{"formula": "amorphous multicomponent oxide with In, Ga and Zn cations in a mole ratio of 3:2:1", "case": "Ga atom (bonded to 4 O; 2.51 Å from the defect) at interstitial H (charge -1; as a hydroxyl; nearest metals Ga at 2.3 Å, Ga at 2.5 Å, In at 2.6 Å, In at 3.1 Å and In at 3.2 Å)", "xc": "DFT-r2SCAN", "remark": "such values missed their lab check; a learned potential made the glass; metals trap two of the electrons, and in HSE06 such forms are almost never as stable as charge +1; includes a lasting rearrangement of the glass", "quadrupole interaction constant C_Q of the ⁷¹Ga nucleus [MHz]": 18.6, "ηQ": 0.84}
{"formula": "reactant complex of the gas-phase abstraction Pt(MeCp)(CH3)3 + F → Pt(cyclo[C(CH2)CHCHCHCH])(CH3)3 + HF", "case": "S = 1/2", "xc": "ωB97M-V//ωB97X-D3(BJ)", "remark": "not checked against measurements", "H − H(separated reactants) at 298 K [kJ/mol]": -184.6}
{"formula": "amorphous multicomponent oxide with In, Ga and Zn cations in a mole ratio of 1:2:1", "case": "Ga atom (bonded to 6 O; to 4 O without the defect; 3.70 Å from the defect) at interstitial H (charge -1; as H on metal; nearest metals Ga at 1.6 Å, Zn at 2.2 Å, Zn at 2.6 Å, Ga at 3.1 Å and Ga at 3.2 Å)", "xc": "DFT-r2SCAN", "remark": "not checked against measurements; a learned potential made the glass; usually not the lowest form at this charge; includes a lasting rearrangement of the glass; without the cell's charged background, about 0.2 eV higher per unit of positive charge; with the core hole its sign may differ", "initial-state chemical shift of the Ga 1s binding energy from its mean in the defect-free film [eV]": -0.25, "initial-state ΔBE(Ga 1s) vs. the same atom without the defect [eV]": 0.36}
{"formula": "cobalt disilicide (CoSi2)", "sg": "No. 225", "case": "mode I cleavage on (211), fluorite structure, cleaved between atomic layers 1.08 Å apart, both surfaces terminated by Co and Si", "xc": "DFT-r2SCAN", "decohesion energy without relaxation at a separation of 1.05 Å beyond the equilibrium interplanar spacing [J/m2]": 2.697, "decohesion energy without relaxation at a separation of 1.4 Å beyond the equilibrium interplanar spacing [J/m2]": 3.368, "decohesion energy without relaxation at a separation of 1.9 Å beyond the equilibrium interplanar spacing [J/m2]": 3.923, "decohesion energy without relaxation at a separation of 2.6 Å beyond the equilibrium interplanar spacing [J/m2]": 4.234, "decohesion energy without relaxation at a separation of 3.6 Å beyond the equilibrium interplanar spacing [J/m2]": 4.383, "unrelaxed W_sep at large separation [J/m2]": 4.441}
{"formula": "Si27C18O45H54 model of porous organosilicate glass (SiCOH) with two methyls for every three silicon atoms", "case": "reaction Si-O + H2S → Si-SH + H-O of one molecule with one Si-O bond, attack on Si bonded to 3 O and 1 C, cleaving one typical 1.62 Å bond to O that bridges 2 Si at 141°", "xc": "PBE0-D3(BJ) on r²SCAN+rVV10 geometries", "remark": "not checked against measurements; the glass is a bond-switching model", "initial-state energy (molecule next to the bond) referenced to the free gas and the bare glass [eV]": -0.32}
{"formula": "Mn substituting for Cu at the Σ5 (310)[001] symmetric tilt grain boundary in fcc Cu", "case": "one Mn atom per 0.20 nm² of boundary, pulled along its normal at 0 K with the lateral lattice held, 40-site bicrystal 3.6 Å across at its narrowest with boundaries 12 Å apart", "xc": "DFT-PBEsol", "remark": "not checked against measurements; usually a few % past an instability", "peak normal stress σ_max in an ab initio tensile test [GPa]": 20.3}
{"formula": "macedonite (lead titanate)", "case": "Cl_i center", "xc": "DFT-r2SCAN", "remark": "the guest may have taken a host atom's site; this charge state isn't settled", "Bader charge of the Cl atom in charge state +3 [e]": -0.59}
{"formula": "Ga2O3 in the amorphous phase", "case": "O atom (bonded to 3 Ga; 2.66 Å from the defect) at an O vacancy holding two H (charge 0; as two H on metals; the missing O was bonded to 3 Ga; nearest metals Ga at 1.7 Å, Ga at 2.1 Å, Ga at 2.9 Å, Ga at 3.2 Å and Ga at 3.5 Å)", "xc": "HSE06 on r²SCAN geometries", "remark": "such values missed their lab check; a learned potential made the glass", "¹⁷O quadrupole coupling constant (C_Q) [MHz]": 6.44}
{"formula": "the aqueous cleavage of the Si-H bond of SiH(GeH3)2-H (a cluster model of SiGe) by HF2⁻ with NH4⁺", "case": "3 further explicit waters, etchant at 1 mol/L, its parts already together, associative path", "xc": "r²SCAN-D4/SMD//B3LYP-D4", "remark": "this method missed its lab check", "Gibbs free energy of activation ΔG‡ at 25 °C for the greatest climb from the reactants or any previously reached minimum [kJ/mol]": 73.2, "log10 of the per-bond transition state theory rate in s⁻¹ at 25 °C with 1 M preformed etchant complex": 0.0}
{"formula": "wurtzite beryllium oxide", "case": "F_O-F_O, most stable configuration of each charge state", "xc": "DFT-HSE06", "remark": "not checked against measurements", "ε(0/2-) − Ev [eV]": 8.24, "pressure coefficient of the (0/-2) charge transition level with respect to the valence band edge [meV/GPa]": 29, "pressure coefficient of the (0/-2) transition level relative to the conduction band, as depth below the CBM [meV/GPa]": 21}
{"formula": "transition state of the gas-phase silylation W((CH3)3CN)2(N(CH3)2)2 + Si2H6 → W((CH3)3CN)2(N(CH3)2)(SiH3) + SiH3N(CH3)2", "case": "S = 0 pathway", "xc": "ωB97X-D3(BJ)", "imaginary-mode wavenumber (magnitude) [cm⁻¹]": 103, "bond length d_W–Si of the additional bond between the two reacting species [Å]": 2.94, "MBO of the extra W–Si bond between the two reactants": 0.20, "net Hirshfeld charge on the first reactant moiety [e]": 0.19}
{"formula": "amorphous multicomponent oxide with In, Ga and Zn cations in a mole ratio of 3:1:2", "case": "In atom (bonded to 5 O and 1 H; to 6 O without the defect; 2.23 Å from the defect) at an O vacancy holding one H (charge -1; as H on metal; the missing O was bonded to 3 In and 1 Ga; nearest metals In at 2.0 Å, Ga at 2.1 Å, In at 2.2 Å, In at 2.2 Å and Zn at 3.3 Å)", "xc": "DFT-r2SCAN", "remark": "not checked against measurements; a learned potential made the glass; it may ionize in a larger cell; metals trap two of the electrons, and in HSE06 such forms are almost never as stable as charge +1; without the cell's charged background, about 0.2 eV higher per unit of positive charge; with the core hole its sign may differ", "initial-state chemical shift of the In 1s binding energy from its mean in the defect-free film [eV]": 0.18, "initial-state ΔBE(In 1s) vs. the same atom without the defect [eV]": 0.33}
{"formula": "c-indium oxide", "case": "N_O-H_i, net magnetization 1 μB (q = +1), 0 μB (q = 0), metastable geometry for q = 0", "xc": "HISS", "remark": "one charge is never the lowest (negative U); such values missed their lab check", "vertical photoluminescence energy for electron capture at charge +1 [eV]": 0.07, "vertical optical ionization energy, electron to the conduction band, initial charge state 0 [eV]": 2.56}
{"formula": "regular Si-Si bond with added F near the interface of Si4O5N2 on Si(001)", "case": "depth in a-Si4O5N2 = 0.1 Å, relative to interface 2", "xc": "DFT-HSE06", "remark": "one site in one model; a lower state of another sort isn't counted; the defect moves or rebonds away from this site; includes a wider rearrangement of the stack; its depth differs with its charge; not checked against measurements", "Eb vs. free F atom (EF = EC of Si, positive if bound) [eV]": 4.09}
{"formula": "pristine Pt(111)", "case": "N atom (in NH2; bonded to 2 H, and to 2 Pt of the surface) of the adsorbed product of the step NH3 → NH2* + H* (NH3 dissociates at a bond to H), θ = 0.94 nm⁻²", "xc": "PBEsol ΔSCF on r²SCAN+rVV10 geometries", "remark": "the program warned about the relaxation's electronic state; the product may have lower forms", "N 1s binding energy (referenced to the Fermi level, calibrated to one measured line) [eV]": 398.46}
{"formula": "monoclinic zirconia", "case": "C_O-N_O, charge 0, spin 1/2, on the O site with 4 Zr at a mean 2.21 Å and the O site with 3 Zr at a mean 2.09 Å, about C1 symmetry, nucleus: N with 1 C at 1.41 Å and 3 Zr at 2.11 to 2.56 Å, part of the defect and with the most spin", "xc": "DFT-HSE06", "remark": "this charge is never the stable one", "integrated p spin density inside the atomic PAW sphere [electrons]": 0.230}
{"formula": "bare Ru(0001)", "case": "band of the N-C stretch of CH3 bonded to N (one mode per cell) at the reacting site after the step NMe2* → NMe* + CH3* (earlier: NMe2 is adsorbed alone), 1.0 nm² cell", "xc": "DFT-PBEsol", "remark": "not checked against measurements; the product may have lower forms", "per-cell infrared absorption intensity for light polarized normal to the surface [km/mol]": 4.7}
{"formula": "amorphous multicomponent oxide with In, Ga and Zn cations in a mole ratio of 4:1:1", "case": "O atom (bonded to 1 In and 2 Zn; 2.61 Å from the defect) at an O vacancy holding one H (charge -1; as H on metal; the missing O was bonded to 2 In, 1 Ga and 1 Zn; nearest metals In at 1.7 Å, Ga at 1.8 Å, Zn at 2.3 Å, In at 2.5 Å and Zn at 3.8 Å)", "xc": "LAK on r²SCAN geometries", "remark": "such values missed their lab check; a learned potential made the glass; metals trap two of the electrons, and in HSE06 such forms are almost never as stable as charge +1", "¹⁷O quadrupole coupling constant (C_Q) [MHz]": 4.07}
{"formula": "atomic I adsorbed on Si-terminated tetragonal MoSi2(112) precovered with 1.8 C6H6 per nm²", "case": "1.65 nm² cell", "xc": "rev-vdW-DF2", "remark": "this method missed its lab check on clean surfaces; an adsorbed state may be short-lived; the clean surface's cell may differ in width", "change in adsorption energy relative to the clean surface (positive = weaker binding) [eV]": 0.10}
{"formula": "[Au(C2H8N2)(OH)] in water", "case": "linear, singlet, ligand bound by 1 amine N; ligand, in any protonation state: ethylenediamine", "xc": "ωB97M-V/SMD//B3LYP-D4 with no outer waters", "Au partial atomic charge (IAO) [e]": 0.44, "intrinsic atomic orbital charge on the ethylenediamine ligand [e]": 0.26, "net charge of the coordinated OH group in the intrinsic atomic orbital basis [e]": -0.70, "most positive H atomic charge (IAO) [e]": 0.378}
{"formula": "(0001)-oriented wurtzite AlN between shorted (111)-oriented aluminum electrodes", "case": "8 cation planes thick, fcc Al strained to fit the film, abrupt single-domain model, polarized from bottom to top, with one N vacancy in the layer of cation plane 3 from the bottom, one per 58 Å², neutral cell, planes counted from the interface that the polarization points away from", "xc": "r²SCAN+rVV10", "remark": "not checked against measurements; an electrode reconstructed", "layer-resolved density of states at EF for cation layer 1 [per eV per cation]": 0.0039, "layer-resolved density of states at EF for cation layer 2 [per eV per cation]": 0.00059, "layer-resolved density of states at EF for cation layer 3 [per eV per cation]": 7.4e-05, "layer-resolved density of states at EF for cation layer 4 [per eV per cation]": 1e-05, "layer-resolved density of states at EF for cation layer 5 [per eV per cation]": 4e-05, "layer-resolved density of states at EF for cation layer 6 [per eV per cation]": 0.00034}
{"formula": "amorphous In-Ga-O with In:Ga = 1:1", "case": "O atom (bonded to 2 In and 1 Ga at 1.82 to 2.10 Å), pristine structure from quench run 8", "xc": "DFT-r2SCAN", "remark": "such values missed their lab check; a learned potential made the glass", "¹⁷O quadrupole coupling constant (C_Q) [MHz]": 4.65, "ηQ": 0.38}
{"formula": "bixbyite-type Y2O3(111) prefluorinated with 3.1 F/nm² in bridge sites, after uptake of 4.1 HF/nm²", "case": "A = 1.94 nm² per surface cell", "xc": "r²SCAN+rVV10", "remark": "a rebuilt layer, which a real surface needn't reach; from a provisional projection", "avg. ICOHP (O–Y back bonds, intact), before modification, surface O binding 1 added H [eV]": -4.34, "final-state average ICOHP of the unbroken back bonds to Y of surface O atoms having 1 added H neighbors [eV]": -2.58}
{"formula": "vacancy-compensated Ga-doped Hf0.5Zr0.5O2 in the antipolar Pbca structure, 12.5% Ga on cation sites, 3.12% V_O on O sites", "case": "epitaxially strained to the (111) plane of the polar phase at 0% biaxial strain, in its own lowest-energy orientation, single Hf14Zr14Ga4O62 SQS", "xc": "HSE06 on r²SCAN+rVV10 geometries", "remark": "not checked against measurements", "total energy relative to the ferroelectric orthorhombic (Pca2_1) film [meV per formula unit]": 33.6}